compound  space group  system  theory  remark  result
O$_{9}$RuSr$_{3}$Ti$_{2}$  No. 65  vanadium substituting for titanium, 1/4 substitution  r2SCAN+D3(BJ)-ATM  doubtful  average DOS within approximately ±0.4 eV of the Fermi level 0.125 states/eV per atom; spin polarisation of the electronic states near the Fermi level -78.21 %; net spin magnetic moment per cell 3 μ_B; maximum local spin moment 1.122 μ_B
YbAu3  Pmmn  -  hybrid DFT (HSE06)  doubtful: it includes the strain energy of another functional's geometry  ΔE$_{f}$ -0.49 eV/atom
GeHf$_{2}$SiTi  No. 26  -  SCAN+rVV10  -  average DOS within approximately ±0.4 eV of the Fermi level 0.741 states/eV per atom; energy relative to the composition-weighted average of Hf$_{2}$TiSi$_{2}$ and Hf$_{2}$TiGe$_{2}$ in their P4/mbm forms 2.206 meV atom⁻¹
Cu$_{13}$O$_{26}$Sc$_{12}$Ti  No. 148  -  hybrid DFT (HSE06)  -  calculated gap between the highest occupied and lowest unoccupied levels 2.329 eV; maximum local spin moment 0.775 μ_B
Ni$_{2}$Pd$_{3}$  No. 15  -  MEAM (force field)  -  V/N 13.5 A^3/atom
ordered GeS$_{1.5}$Se$_{0.5}$  No. 8  I$_{Se}$ defect, with 16.7% iodine  rVV10  doubtful: the moment doesn't fit the electron count, so bands are partly filled on this k-mesh  net spin magnetic moment per cell 0.761 μ_B; maximum local spin moment 0.092 μ_B
FrNaH2  P4/nmm  (100) surface, 9.0 Å film  hybrid DFT (HSE06)  -  IP 4.20 eV
Cs2Ge3Te5  C2/m  -  r2SCAN+rVV10  -  calculated gap between the highest occupied and lowest unoccupied levels 0.043 eV